First-principles data

- gaseous AlMe(SH), name: methyl(sulfanyl)aluminium: ωB97X-D3(BJ) Hirshfeld atomic charge of Al 0.34 e, methyl ligand Hirshfeld charge q(Me) -0.17 e, Hirshfeld charge q(SH) -0.18 e, Hirshfeld spin population on the Al atom 0.77, Hirshfeld spin on the Me ligand 0.12, Hirshfeld spin population on the sulfanyl ligand 0.11
- clean MgO(100), etch step *Mg + *OH + HF(g) → *Mg-F + H2O(g) (HF turning OH into H2O; once the site has reacted with 1 HF), simulation box with 1.41 nm² in-plane area: HSE06-D3(BJ)//r²SCAN+rVV10 (remark: not checked against measurements) reactant adsorption energy (negative if bound) -1.22 eV, reaction energy ΔEr (free reactants → free products) -0.20 eV
- GaEt3 adsorbed on hydroxylated monoclinic HfO2(-111), with 2.3 terminal OH, 2.3 bridging OH and 2.3 H2O per nm², adsorbed without dissociation, 0.76/nm²: HSE06-D3//r²SCAN+rVV10 (remark: not checked against measurements; a bond of the surface opens) adsorption energy, negative when adsorption is favourable -1.35 eV
- silicon (100)-(2×1) surface in which every dimer carries one OH group and one hydrogen atom (OH always on the same side of the row), reaction O-[C3H9Si]* + Ru(EtCp)2 → O-Ru(EtCp)* + [C3H9Si]EtCp (Ru(EtCp)2 = bis(ethylcyclopentadienyl)ruthenium) at a full inhibitor layer of (dimethylamino)trimethylsilane (bound by SiMe3(NMe2) + H* → SiC3H9* + C2H7N; 3.4 per nm²), in-plane cell area 1.18 nm², pressure of the gas 10 Pa: transition-state theory on ωB97M-V//r²SCAN+rVV10 (remark: not checked against measurements; crowded by its periodic images; from a constrained structure, not a true saddle; the final products' energy is unknown; with estimated vibrations) lg(r_net / s⁻¹) per site, competing pathways excluded, T = 150 °C -75.7, lg(r_net / s⁻¹) per site, competing pathways excluded, T = 250 °C -61.9, lg(r_net / s⁻¹) per site, competing pathways excluded, T = 350 °C -52.5
- gaseous Ru(chd)(CO)3, name: tricarbonyl(1,3-cyclohexadiene)ruthenium: ωB97M-V without VV10//ωB97X-D3(BJ) dipole moment 2.22 D
- gas-phase reaction Pt(Me-amd)2 → Pt(Me-amd) + Me-amd, Me-amd: N,N'-dimethylacetamidinato: a collision-limit estimate on r²SCAN-D4//PBE0-D3(BJ) (remark: not checked against measurements) common logarithm of an upper bound on the high-pressure-limit rate constant in s⁻¹ at 200 °C -27.6, common logarithm of an upper bound on the high-pressure-limit rate constant in s⁻¹ at 300 °C -18.9, common logarithm of an upper bound on the high-pressure-limit rate constant in s⁻¹ at 400 °C -12.9
- m-ZrO2 (space group P21/c) with substitutional Gd at 6.25% and Ce at 3.12% of cation sites plus charge-compensating vacancies at 1.56% of O sites, fully relaxed Zr29Gd2CeO63 supercell, one special quasi-random structure: HSE ⟨ε^S⟩, static relative permittivity 20.1, smallest principal component of the clamped static dielectric tensor 17.3, intermediate principal value of the clamped static dielectric tensor 20.8, highest principal component of the static clamped-strain permittivity 22.2
- Al2SiO5 in the amorphous state, reaction Si-O + NH3 → Si-NH2 + H-O of one molecule with one Si-O bond, at the bond giving the lowest saddle point located: PBE0-D3(BJ) on r²SCAN+rVV10 geometries (remark: barely checked against measurements; a learned potential made the glass; probably about 0.2 eV too low, to judge by coupled cluster on molecules; the search is unsure in glasses with a metal; the attacked bond doesn't fully break; includes the molecule's move from another atom, where it may react more easily) Ea (from the molecule's lowest state next to the bond) 1.21 eV